With DFT-HSE06, we obtain for N incorporated on the C sublattice (next to 2 Ge and 2 Si) in ordered Ge1.5Si3.5C in Cm (1 in 6) (remark: doubtful: it includes the strain energy of another functional's geometry) a substitution energy of -0.17 eV.

Calculations on Ti incorporated on the Y sublattice (site 1 of 2) in Y3Sc4N7 in R-3m (1 in 9) with DFT-PBEsol (remark: doubtful: it relaxed to a cell whose proportions differ from the given one's by over 8%) yield a substitution energy of -0.20 eV.

Calculations on P incorporated on the Bi sublattice in NiBiTe in P3m1 (1 in 9) with BLYP (remark: doubtful: it includes the strain energy of another functional's geometry) yield a substitution energy of 0.10 eV.

Calculations on the (0 1 0) InAl3As3Sb surface in Cm (10.4 Å film) with HISS (remark: doubtful: it includes the strain energy of another functional's geometry) yield a surface energy γ of 0.73 J m-2.

With SCAN+rVV10, we obtain for the (0 1 0) ZrTiTe3 surface in P21/m (7.6 Å film) (remark: doubtful: it includes the strain energy of another functional's geometry) a surface energy γ of 0.78 J m-2.

With DFT (LDA), we obtain for the (010) surface of CsAuSe3 in C2/c (13.1 Å film) a calculated E_g (direct) of 1.375 eV.

With DFT-PBEsol, we obtain for Cd incorporated on the In sublattice (next to 11 Au and 1 In) in Au8In3 in C2/m (1 in 9) a substitution energy of -0.05 eV.

Calculations on Mo2VSnS8 in Imm2 with rVV10 yield a mean atomic volume of 19.6 Å³/atom.